Compound & Space group & System & Theory & ¹⁴N principal hyperfine coupling constant (smallest in magnitude) [MHz] & Intermediate-magnitude principal value of the ¹⁴N hyperfine tensor [MHz] & Largest-magnitude principal component of the nitrogen-14 hyperfine interaction [MHz] & Core-polarization contribution to the ¹⁴N isotropic hyperfine coupling constant [MHz] \\
\hline
wurtzite AlN & P63mc & Ge on Al's site next to a vacancy of N, charge +1, spin 1/2, about Cs symmetry, nucleus: N with 4 Al at 1.86 to 1.90 Å, 4.77 Å from the atom with the most spin, mean of 2 alike & HSE & 11.6 & 11.7 & 18.0 & -1.82 \\